{"formula": "F-covered amorphous SiO2 (4.1 F atoms/nm²)", "case": "ligand transfer F* + Hhfac → hfac* + HF, which hands hfac to a top Si atom (originally bonded to 3 O and 1 F), surface unit cell of 1.45 nm²", "xc": "ωB97M-V//r2SCAN+rVV10", "remark": "r2SCAN+rVV10 missed its lab check on barriers; a lower path may exist; one patch of a glass that a learned potential made", "activation barrier (from the adsorbed state) [eV]": 1.63, "transition-state energy (relative to the separated reactants) [eV]": 0.95, "reverse barrier (from the adsorbed products) [eV]": 0.59, "overall barrier (largest rise from any state to a later one, desorption included) [eV]": 1.63}